Compound	Symmetry	Theory	Birefringence (extraordinary less ordinary index)
Be4IrAl	F-43m, #216	PBEsol	0.000